DFT results

amorphous indium gallium zinc oxide with an atomic ratio of In:Ga:Zn = 1:3:2, Ga atom (neighbours O at 1.85, 1.88, 1.90, 2.00 and 2.25 Å; nearest metal Zn at 2.88 Å; 3.88 Å from the defect) at an O vacancy (charge +1; the missing O was bonded to 3 Ga; nearest metals Ga at 1.7 Å, Ga at 1.9 Å, Ga at 2.2 Å, Ga at 3.4 Å and Ga at 3.5 Å) | LAK on r2SCAN geometries (remark: a learned potential made the glass; this form is never the stable one in HSE06) | s-like net spin within the atom's PAW radius: 0.001 electrons | p-orbital spin population in the atom's PAW sphere: 0.001 electrons | d-projected spin population within the atomic PAW sphere: 0.000 electrons
amorphous Ga-Zn oxide (Ga:Zn = 1:5), O atom (neighbours Zn at 1.88 Å (which has 2 O), Zn at 2.01 Å (3 O), Ga at 2.05 Å (5 O), Zn at 2.23 Å (4 O); 2.55 Å from the defect) at an O vacancy holding one H (charge 0; as H on metal; the missing O was bonded to 4 Zn; nearest metals Zn at 1.8 Å, Zn at 1.8 Å, Zn at 2.2 Å, Zn at 2.7 Å and Zn at 3.3 Å) | r2SCAN (remark: a learned potential made the glass; it may ionize in a larger cell; this form is never the stable one in HSE06) | s-like net spin within the atom's PAW radius: 0.006 electrons | p-orbital spin population in the atom's PAW sphere: 0.058 electrons
amorphous InGaZnO4, O atom (neighbours Ga at 1.85 Å (which has 3 O), Ga at 1.89 Å (4 O), In at 2.16 Å (5 O); 3.09 Å from the defect) at an O vacancy (charge +1; the missing O was bonded to 1 In, 1 Ga and 2 Zn; nearest metals Ga at 1.9 Å, Zn at 2.2 Å, Zn at 2.3 Å, In at 2.4 Å and Zn at 3.3 Å) | LAK on r2SCAN geometries (remark: a learned potential made the glass; it may ionize in a larger cell; this form is never the stable one in HSE06) | s-like net spin within the atom's PAW radius: 0.007 electrons | p-orbital spin population in the atom's PAW sphere: 0.048 electrons
amorphous Ga2O3, O atom (neighbours Ga at 1.90 Å (which has 4 O), Ga at 1.91 Å (4 O), Ga at 2.00 Å (5 O); 2.62 Å from the defect) at an O vacancy (charge +1; the missing O was bonded to 3 Ga; nearest metals Ga at 1.8 Å, Ga at 1.8 Å, Ga at 1.9 Å, Ga at 3.4 Å and Ga at 3.5 Å) | LAK on r2SCAN geometries (remark: a learned potential made the glass; this form is never the stable one in HSE06) | s-like net spin within the atom's PAW radius: 0.008 electrons | p-orbital spin population in the atom's PAW sphere: 0.067 electrons
amorphous indium gallium zinc oxide with an atomic ratio of In:Ga:Zn = 10:1:1, Ga atom (neighbours O at 1.80, 1.83 and 1.87 Å; nearest metal Zn at 3.13 Å; 1.9 Å from the defect) with the most spin in its sphere at an O vacancy (charge +1; the missing O was bonded to 3 In and 1 Ga; nearest metals Ga at 1.9 Å, In at 2.3 Å, In at 2.5 Å, In at 2.8 Å and In at 3.5 Å) | LAK on r2SCAN geometries (remark: a learned potential made the glass; this form is never the stable one in HSE06) | s-like net spin within the atom's PAW radius: 0.070 electrons | p-orbital spin population in the atom's PAW sphere: 0.090 electrons | d-projected spin population within the atomic PAW sphere: 0.007 electrons
amorphous Ga-Zn-O with Ga:Zn = 1:1, Zn atom (neighbours O at 1.98, 1.99, 2.04 and 2.07 Å; nearest metal Ga at 2.87 Å; 4.38 Å from the defect) at an O vacancy holding one H (charge 0; as H on metal; the missing O was bonded to 2 Ga and 2 Zn; nearest metals Ga at 1.8 Å, Ga at 1.8 Å, Zn at 2.3 Å, Zn at 2.3 Å and Zn at 3.5 Å) | LAK on r2SCAN geometries (remark: a learned potential made the glass; this form is never the stable one in HSE06) | s-like net spin within the atom's PAW radius: 0.003 electrons | p-orbital spin population in the atom's PAW sphere: 0.000 electrons | d-projected spin population within the atomic PAW sphere: 0.001 electrons
amorphous In-Ga oxide (In:Ga = 1:2), H atom (neighbours Ga at 1.61 Å (which has 4 O), In at 2.11 Å (3 O); nearest O at 2.44 and 2.56 Å) at an O vacancy holding one H (charge 0; as H on metal; the missing O was bonded to 1 In and 3 Ga; nearest metals Ga at 2.1 Å, In at 2.1 Å, Ga at 2.3 Å, Ga at 2.4 Å and Ga at 3.3 Å) | LAK on r2SCAN geometries (remark: a learned potential made the glass; this form is never the stable one in HSE06) | s-like net spin within the atom's PAW radius: 0.013 electrons
amorphous indium gallium zinc oxide with an atomic ratio of In:Ga:Zn = 2:3:1, In atom (neighbours O at 2.10, 2.15, 2.18, 2.18, 2.25 and 2.39 Å; nearest metal Ga at 3.07 Å; 4.1 Å from the defect) at an O vacancy holding one H (charge 0; as H on metal; the missing O was bonded to 1 In and 2 Ga; nearest metals In at 2.0 Å, Zn at 2.2 Å, In at 3.1 Å, Ga at 3.2 Å and Ga at 3.2 Å) | r2SCAN (remark: a learned potential made the glass; this form is never the stable one in HSE06) | s-like net spin within the atom's PAW radius: 0.008 electrons | p-orbital spin population in the atom's PAW sphere: 0.004 electrons | d-projected spin population within the atomic PAW sphere: 0.001 electrons
amorphous indium gallium zinc oxide with an atomic ratio of In:Ga:Zn = 1:2:1, In atom (neighbours O at 2.05, 2.14, 2.15, 2.18 and 2.35 Å; nearest metal Zn at 2.98 Å; 7.22 Å from the defect) at an O vacancy holding one H (charge 0; as H on metal; the missing O was bonded to 1 In, 1 Ga and 1 Zn; nearest metals In at 2.0 Å, Zn at 2.1 Å, Ga at 2.5 Å, Ga at 3.2 Å and Zn at 3.5 Å) | r2SCAN (remark: a learned potential made the glass; this form is never the stable one in HSE06) | s-like net spin within the atom's PAW radius: 0.001 electrons | p-orbital spin population in the atom's PAW sphere: 0.001 electrons | d-projected spin population within the atomic PAW sphere: 0.000 electrons
amorphous indium gallium zinc oxide with an atomic ratio of In:Ga:Zn = 1:1:4, Ga atom (neighbours O at 1.81, 1.82, 1.84 and 1.89 Å; nearest metal Zn at 2.79 Å; 4.6 Å from the defect) at an O vacancy (charge +1; the missing O was bonded to 1 In, 1 Ga and 1 Zn; nearest metals Ga at 1.7 Å, In at 2.1 Å, Zn at 2.4 Å, In at 3.5 Å and In at 3.5 Å) | HSE06 on r2SCAN geometries (remark: a learned potential made the glass; it may ionize in a larger cell; this form is never the stable one in HSE06) | s-like net spin within the atom's PAW radius: 0.004 electrons | p-orbital spin population in the atom's PAW sphere: 0.006 electrons | d-projected spin population within the atomic PAW sphere: 0.002 electrons
amorphous In-Ga oxide (In:Ga = 1:1), O atom (neighbours Ga at 1.87 Å (which has 4 O), Ga at 1.97 Å (5 O), In at 2.11 Å (3 O); 3.3 Å from the defect) at an O vacancy holding one H (charge 0; as H on metal; the missing O was bonded to 3 Ga; nearest metals Ga at 1.8 Å, In at 2.0 Å, Ga at 2.7 Å, Ga at 3.3 Å and Ga at 3.4 Å) | r2SCAN (remark: a learned potential made the glass; this form is never the stable one in HSE06) | s-like net spin within the atom's PAW radius: 0.002 electrons | p-orbital spin population in the atom's PAW sphere: 0.059 electrons
amorphous indium gallium zinc oxide with an atomic ratio of In:Ga:Zn = 4:1:1, In atom (neighbours O at 2.09, 2.11, 2.12 and 2.17 Å; nearest metal In at 3.16 Å; 2.32 Å from the defect) with the most spin in its sphere at an O vacancy (charge +1; the missing O was bonded to 3 In and 1 Zn; nearest metals In at 2.2 Å, In at 2.3 Å, Zn at 2.6 Å, In at 2.6 Å and Ga at 3.3 Å) | HSE06 on r2SCAN geometries (remark: a learned potential made the glass; it may ionize in a larger cell; this form is never the stable one in HSE06) | s-like net spin within the atom's PAW radius: 0.083 electrons | p-orbital spin population in the atom's PAW sphere: 0.034 electrons | d-projected spin population within the atomic PAW sphere: 0.008 electrons
amorphous Ga-Zn-O with Ga:Zn = 1:2, O atom (neighbours Zn at 1.95 Å (which has 4 O), Zn at 1.96 Å (3 O), Zn at 1.97 Å (4 O), Zn at 2.00 Å (4 O); 3.31 Å from the defect) at an O vacancy (charge +1; the missing O was bonded to 4 Zn; nearest metals Zn at 1.7 Å, Zn at 2.1 Å, Zn at 2.1 Å, Zn at 2.6 Å and Zn at 3.2 Å) | HSE06 on r2SCAN geometries (remark: a learned potential made the glass; this form is never the stable one in HSE06) | s-like net spin within the atom's PAW radius: 0.005 electrons | p-orbital spin population in the atom's PAW sphere: 0.033 electrons
amorphous In-Ga oxide (In:Ga = 1:5), In atom (neighbours O at 2.05, 2.10, 2.12, 2.18 and 2.27 Å; nearest metal Ga at 3.00 Å; 4.24 Å from the defect) at an O vacancy (charge +1; the missing O was bonded to 3 Ga; nearest metals Ga at 1.8 Å, Ga at 2.2 Å, Ga at 2.4 Å, Ga at 3.4 Å and Ga at 3.5 Å) | HSE06 on r2SCAN geometries (remark: a learned potential made the glass; this form is never the stable one in HSE06) | s-like net spin within the atom's PAW radius: -0.001 electrons | p-orbital spin population in the atom's PAW sphere: 0.000 electrons | d-projected spin population within the atomic PAW sphere: 0.000 electrons
amorphous indium gallium zinc oxide with an atomic ratio of In:Ga:Zn = 5:1:3, O atom (neighbours Ga at 1.82 Å (which has 3 O), In at 2.08 Å (5 O), In at 2.19 Å (6 O); 2.92 Å from the defect) at an O vacancy (charge +1; the missing O was bonded to 1 In, 1 Ga and 1 Zn; nearest metals Ga at 1.6 Å, Zn at 1.7 Å, In at 2.3 Å, Zn at 3.4 Å and In at 3.5 Å) | HSE06 on r2SCAN geometries (remark: a learned potential made the glass; it may ionize in a larger cell; this form is never the stable one in HSE06) | s-like net spin within the atom's PAW radius: 0.007 electrons | p-orbital spin population in the atom's PAW sphere: 0.057 electrons
amorphous indium gallium zinc oxide with an atomic ratio of In:Ga:Zn = 1:3:6, O atom (neighbours Ga at 1.88 Å (which has 3 O), Zn at 2.00 Å (4 O), Zn at 2.07 Å (5 O), Zn at 2.16 Å (4 O); 3.02 Å from the defect) at an O vacancy (charge +1; the missing O was bonded to 2 Ga and 1 Zn; nearest metals Ga at 1.7 Å, Ga at 1.8 Å, Zn at 2.6 Å, Zn at 3.2 Å and Ga at 3.3 Å) | r2SCAN (remark: a learned potential made the glass; this form is never the stable one in HSE06) | s-like net spin within the atom's PAW radius: 0.003 electrons | p-orbital spin population in the atom's PAW sphere: 0.059 electrons